Simulation summary

## InGa3As4 in Cm, (010) slab, t_film = 4.1 Å
DFT-PBEsol results
electron affinity: 3.56 eV